DFT results

Compound & Symmetry & Theory & Result \\
\hline
PbBiNi2O6 & R3 & DFT (r2SCAN) & volume 12 Å³ per atom \\
Mn3WO6 & R-3 & HSE06, on the structure from r2SCAN+U, of the electrons alone, at long wavelengths & refraction index 2.180; refractive index anisotropy (Δn) 0.021 \\